First-principles data

Compound, Space group, Method, ρ [g cm⁻³], Energy above the convex hull of competing phases [meV per atom]
ZrVCl6, P-31c, r²SCAN+D3, 3.01, -15